Computed values

CsSb3O4Br2 (Amm2, #38); r²SCAN; density: 5.26 g/cm³; cohesive energy: 3.58 eV/atom
MgZrGa2 (P4/mmm); GGA-PBEsol; density: 6.05 g/cm³; states at Fermi level: 0.29 per eV per atom
TeBr2Cl2 (C2/c); r2SCAN+rVV10; density: 3.78 g/cm³; energy above competing phases: 7 meV/atom; cohesive energy: 2.21 eV/atom
LiB3N3Br (P-6, #174); rev-vdW-DF2; density: 2.32 g/cm³; energy above competing phases: 45 meV/atom
Ba5O4Te (Immm, #71); r²SCAN; density: 5.67 g/cm³; energy above competing phases: 73 meV/atom; cohesive energy: 4.95 eV/atom
ZrTe3 (P21/m, #11); optB86b-vdW; density: 6.77 g/cm³; energy above competing phases: -29 meV/atom; states at Fermi level: 0.31 per eV per atom [experimental value: density = 6970 kg/m³, or 6.97 g/cm³]
RbNa2Ag3P2 (R-3m, #166); optB86b-vdW; density: 4.58 g/cm³; energy above competing phases: 3 meV/atom
NbSBr2 (C2, #5); r2SCAN+D4; density: 4.40 g/cm³; energy above competing phases: 145 meV/atom
InTeCl (P21/c, #14); r2SCAN+rVV10; density: 4.98 g/cm³; energy above competing phases: -3 meV/atom; cohesive energy: 3.04 eV/atom
Li2GeS3 (C2/m, #12); r²SCAN; density: 3.06 g/cm³; energy above competing phases: 124 meV/atom; cohesive energy: 3.55 eV/atom
Li2HgO2 (I4/mmm, #139); r2SCAN+D4; density: 7.18 g/cm³
Fe3Pd2Zn (P-3m1, #164); GGA-PBE; density: 9.13 g/cm³; energy above competing phases: 150 meV/atom; cohesive energy: 3.95 eV/atom; states at Fermi level: 0.84 per eV per atom
Al(SCN)Cl2 (Pmc21, #26); r2SCAN+rVV10; density: 2.29 g/cm³; energy above competing phases: 122 meV/atom; cohesive energy: 4.55 eV/atom
Mg4Hg3Pb (Im-3m, #229); r²SCAN; density: 8.60 g/cm³; energy above competing phases: 41 meV/atom; cohesive energy: 1.54 eV/atom; states at Fermi level: 0.37 per eV per atom
Cu4HgTe4 (Immm); r2SCAN+rVV10; density: 7.56 g/cm³; energy above competing phases: 48 meV/atom; cohesive energy: 3.07 eV/atom; states at Fermi level: 0.32 per eV per atom
InCrO3 (R-3, #148); r2SCAN+U; density: 6.36 g/cm³
CsHgBi (Cmcm, #63); r2SCAN+rVV10; density: 6.66 g/cm³; energy above competing phases: 86 meV/atom; cohesive energy: 1.68 eV/atom
ScTcRu (Imma, #74); r²SCAN; density: 8.19 g/cm³; energy above competing phases: 52 meV/atom; cohesive energy: 5.87 eV/atom; states at Fermi level: 0.88 per eV per atom
KZn4SnAs2 (R-3m, #166); GGA-PBEsol; density: 5.30 g/cm³; states at Fermi level: 0.13 per eV per atom
Ta4C3 (R3m, #160); r²SCAN; density: 14.67 g/cm³; energy above competing phases: 59 meV/atom; cohesive energy: 8.47 eV/atom; states at Fermi level: 0.19 per eV per atom
Sb2Te3 (P-3m1); r2SCAN+D4; density: 6.18 g/cm³; energy above competing phases: -32 meV/atom [experimental value: Sb2Te3 (R-3m): density = 6.57 g/cm³]
NbAs (P-6m2, #187); r²SCAN; density: 7.92 g/cm³; energy above competing phases: 6 meV/atom; cohesive energy: 5.44 eV/atom; states at Fermi level: 0.18 per eV per atom [experimental value: NbAs (tetragonal, I41md): density = 7.93 g/cm³]
NdTc6Si2 (I4/mmm); r²SCAN; density: 9.03 g/cm³; energy above competing phases: 81 meV/atom; states at Fermi level: 0.61 per eV per atom
Pd4BiAs3 (Imm2, #44); r²SCAN; density: 9.66 g/cm³; energy above competing phases: 35 meV/atom; cohesive energy: 3.72 eV/atom; states at Fermi level: 0.42 per eV per atom
SrSn2Cl6 (Pnma); r2SCAN+rVV10; density: 3.89 g/cm³; energy above competing phases: 11 meV/atom; cohesive energy: 3.64 eV/atom
PtInAl (P4/mmm, #123); r²SCAN; density: 9.58 g/cm³; energy above competing phases: 34 meV/atom; cohesive energy: 4.66 eV/atom; states at Fermi level: 0.37 per eV per atom
Ta2Se (P4/nmm); r²SCAN; density: 12.50 g/cm³; cohesive energy: 6.67 eV/atom; states at Fermi level: 0.679 per eV per atom
trirutile LiTaWO6; r²SCAN; density: 7.65 g/cm³; energy above competing phases: -6 meV/atom; cohesive energy: 6.51 eV/atom
CaSiH (P-3m1, #164); r2SCAN+rVV10; density: 2.17 g/cm³; energy above competing phases: 154 meV/atom; cohesive energy: 3.54 eV/atom; states at Fermi level: 0.31 per eV per atom
CsCd4As3 (P4/mmm, #123); r²SCAN; density: 5.96 g/cm³; energy above competing phases: -14 meV/atom; cohesive energy: 2.06 eV/atom
NaAuSe (Cmcm); r²SCAN; density: 6.57 g/cm³; energy above competing phases: 16 meV/atom; cohesive energy: 3.06 eV/atom
D022 TiAl3 (I4/mmm); GGA-PBEsol; density: 3.44 g/cm³; states at Fermi level: 0.42 per eV per atom [experimental value: density = 3.4 g/cm³]